Calculated properties

| crystal | space group | system | functional | remark | result |
|---|---|---|---|---|---|
| α-B | - | +2.4% biaxial strain in (0001), no Poisson relaxation | DFT (r2SCAN) | - | strain energy E_s 13.91 meV per atom; ⟨σ_∥⟩ (tension positive) 12.07 GPa |
| BaMgB2O5 | #5 | -0.5% isotropic strain within the (100) plane | r²SCAN+D3(BJ) | - | strain energy E_s 0.231 meV per atom; ⟨σ_∥⟩ (tension positive) -0.578 GPa |
| beta-GaSe | - | +0.75% uniaxial strain parallel to [1-100] | PET-OMat-S+D3(BJ) (machine-learned potential) | - | strain energy E_s 0.360 meV per atom; uniaxial stress σ (positive in tension) 0.616 GPa |
| In3AlO6 | #187 | uniaxially strained by +1.6% along [11-20], zero transverse strain | MACE-MPA-0 (machine-learned potential) | - | strain energy E_s 2.401 meV per atom; uniaxial stress σ (positive in tension) 3.724 GPa |
| Ca2O2Cl3 | #12 | -2% uniaxial strain parallel to [100] | MACE-MPA-0 (machine-learned potential) | doubtful: it relaxed to a cell whose proportions differ from the given one's by over 8% | strain energy E_s 0.959 meV per atom; uniaxial stress σ (positive in tension) -0.667 GPa |
| scheelite ScVO4 | - | -0.75% isotropic strain within the (001) plane | DFT (r2SCAN) | - | strain energy E_s 1.318 meV per atom; ⟨σ_∥⟩ (tension positive) -2.740 GPa |
| Al4PAs3 | #25 | -4.5% uniaxial strain parallel to [001] | PET-MAD-S 1.6 (machine-learned potential) | - | strain energy E_s 10.15 meV per atom; uniaxial stress σ (positive in tension) -3.099 GPa |
| Li2HgSnSeTe3 | #8 | +2.4% uniaxial strain parallel to [010] | DFT (r2SCAN) | - | strain energy E_s 2.236 meV per atom; uniaxial stress σ (positive in tension) 0.951 GPa |
| In4AlN5 | #44 | +2.4% uniaxial strain parallel to [010] | DFT-PBEsol | - | strain energy E_s 4.245 meV per atom; uniaxial stress σ (positive in tension) 3.914 GPa |
| α-quartz SiO2 | - | +1% uniaxial strain parallel to [0001] | DFT (r2SCAN) | - | strain energy E_s 0.405 meV per atom; uniaxial stress σ (positive in tension) 1.026 GPa |
| SnSi7 | #160 | -3% biaxial strain in (0001), no Poisson relaxation | DFT-PBEsol | - | strain energy E_s 26.62 meV per atom; ⟨σ_∥⟩ (tension positive) -6.947 GPa |
| MgGeP2O8 | #12 | +1% uniaxial strain parallel to [001] | DFT (LDA) | - | strain energy E_s 0.378 meV per atom; uniaxial stress σ (positive in tension) 1.182 GPa |
| L12 Pd3Sn | - | +3.6% isotropic strain within the (001) plane | AM05 | - | strain energy E_s 23.06 meV per atom; ⟨σ_∥⟩ (tension positive) 6.411 GPa |
| SrNiF6 | #166 | -1.5% isotropic strain within the (11-20) plane | MACE-MPA-0+D3(BJ) (machine-learned potential) | - | strain energy E_s 1.817 meV per atom; ⟨σ_∥⟩ (tension positive) -1.573 GPa |
| Hg2STe | #115 | +1% isotropic strain within the (001) plane | Stillinger-Weber (force field) | - | strain energy E_s 0.904 meV per atom; ⟨σ_∥⟩ (tension positive) 0.501 GPa |
| LiZrSe2 | #164 | -0.75% uniaxial strain parallel to [0001] | MACE-MPA-0 (machine-learned potential) | - | strain energy E_s 0.340 meV per atom; uniaxial stress σ (positive in tension) -0.712 GPa |